Simulation summary

Q: What does r2SCAN+rVV10 give for a (001)-oriented Ti3SnO8 surface in P2?
A: The E_vac − E_VBM (semilocal DFT) is 7.51 eV and the semilocal electron affinity χ = E_vac − E_C is 4.65 eV.

Q: What does r²SCAN give for interstitial S in UZrC2 in R-3m (remark: with one C atom pushed out of its site)?
A: The V(host + one S atom) − V(host) is 20.2 Å3.

Task: estimate the PBEsol result for ReOs in P-6m2 (compare: elements).
Answer: PBEsol equilibrium volume 14.19 Å3/atom and E_form at the PBEsol level -0.085 eV per atom

Q: What does r²SCAN give for Ne in an interstitial position in Ni2GeSi in P21/m?
A: The V(host + one Ne atom) − V(host) is 21.1 Å3 and the change in total magnetic moment of the cell on adding one Ne atom is 0.00 μ_B.